DD-PBE0 on HSE06 geometries predicts that Tc_{Zr} in monoclinic ZrO2 (charge -1, spin 1, about C1 symmetry, nucleus: Zr with 7 O at 2.05 to 2.27 Å, 3.18 Å from the atom with the most spin) (remark: not checked against measurements) has a ⁹¹Zr nuclear quadrupole coupling constant (NQCC) of -19.6 MHz.
ωB97X-D3(BJ) gives gaseous Mo((CH3)3CN)2(CH3)Cl a permanent electric dipole moment (μ) of 3.82 D.
rev-vdW-DF2 gives Al(acac)Cl adsorbed on Al/Cu-terminated θ-CuAl2(101) (acac: acetylacetonate) (remark: this method missed its lab check) a formation energy referenced to solid Al and gas-phase CH4, H2O, HCl and H2 of 1.09 eV.
hybrid DFT (HSE06) predicts that the (B_{C}–Cl_{C}) defect complex in 4H-SiC (4H polytype, charge +1, spin 1/2, on the hexagonal site of C and the quasi-cubic site of C, about Cs symmetry, nucleus: Si with 4 C at 1.88 to 1.91 Å and 1 Si at 2.62 Å, 2.62 Å from the atom with the most spin, mean of 2 alike) (remark: the isotropic part lacks core polarization) has an isotropic hyperfine constant a(²⁹Si) of -24.1 MHz and a silicon-29 dipolar hyperfine coupling constant (A∥ − A_iso)/2 of -1.00 MHz.
ωB97M-V//r2SCAN+rVV10 gives a neutral B atom on In's site in H-covered InP(001)-2×2 (one H on each dimer, 1.39 nm² cell) (remark: r2SCAN+rVV10 missed its lab check) a segregation energy from the tenth atomic layer to the second atomic layer (negative if favourable) of -0.13 eV, a segregation energy from the tenth atomic layer to the fourth atomic layer (negative if favourable) of -0.67 eV, a segregation energy from the tenth atomic layer to the sixth atomic layer (negative if favourable) of -0.03 eV and a segregation energy from the tenth atomic layer to the eighth atomic layer (negative if favourable) of -0.21 eV.
DFT-PBEsol gives the band of the Ge-H stretch of GeH bonded to three Ge (5 modes per cell) at the reacting site before the step Ge-H* + Hf(NMe2)4 → Ge-Hf(NMe2)3* + HNMe2 on Ge(111), with one H on each top Ge atom (1.2 nm² cell) (remark: not checked against measurements) an I_IR per cell (E ⊥ surface) of 110 km/mol.
RPBE on rescaled rev-vdW-DF2 geometries gives F diffusion into the Si-terminated PtSi(011) surface (b<a<c axes, F at 1.3 atoms per nm², from the minimum-energy site in the 0–2.37 Å depth range to the minimum-energy site in the 2.37–4.73 Å depth range) (remark: not checked against measurements) an overall energy barrier without zero-point correction of 1.86 eV.
r2SCAN + one-dimensional multiphonon theory with HSE06 coupling gives the (C_{O}–La_{Hf}) defect complex in monoclinic HfO2 (O site in a shell of 3 Hf, mean radius 2.08 Å, charge states +2 and +1 with net moments of 1 μB and 2 μB respectively, the +2 state being metastable) (remark: it has rearranged away from the named sites; one charge is never the lowest (negative U); from an extrapolated curve; other routes probably dominate; such values missed their lab check badly, and real capture can be far faster) a direct NMP electron capture cross section, 300 K, charge state +2 of 3.4e-18 cm².
rev-vdW-DF2 predicts that SiH2I adsorbed on Si-terminated CoSi2(111) precovered with 2.7 Me-amd per nm² (1.49 nm² cell, Me-amd: N,N'-dimethylacetamidinate) (remark: this method missed its lab check on clean surfaces; an adsorbed state may be short-lived; the layer has a lower arrangement that the search missed; the clean surface's cell may differ in width) has a change in adsorption energy relative to the clean surface (positive = weaker binding) of -0.18 eV.
binary-encounter-Bethe (BEB) theory on G0W0 levels//ωB97X-D3(BJ) predicts that gaseous PF2 (name: phosphorus difluoride) (remark: not checked against measurements) has a k_ion (Maxwellian electrons, k_BT = 2 eV) of 1.1e-16 m³/s, a k_ion (Maxwellian electrons, k_BT = 3 eV) of 8e-16 m³/s, a k_ion (Maxwellian electrons, k_BT = 5 eV) of 5.2e-15 m³/s and a k_ion (Maxwellian electrons, k_BT = 10 eV) of 2.9e-14 m³/s.
PBEsol on r2SCAN geometries predicts that an interstitial La in organosilicate glass (SiCOH) with a methyl-to-Si ratio of 1 (charge: +1, configurational average over supercells) (remark: not checked against measurements; the glass is a bond-switching model; a saddle is unconfirmed; a lower path may be missing; charge or spin leaves the guest in some cells) has a migration energy barrier to a distance of 10 Å, referenced to the lowest site of 2.97 eV.
PBEsol on rescaled r2SCAN geometries gives the Cu–Cu solute pair (both atoms on Ru lattice sites) in Ru (P63/mmc) (supercell with 96 lattice sites) (remark: the same calculation in r2SCAN missed its lab check on indium's pairs in Cu and Ag) a binding energy E_b in the most energetically favorable arrangement identified (positive values indicate attraction) of 0.231 eV.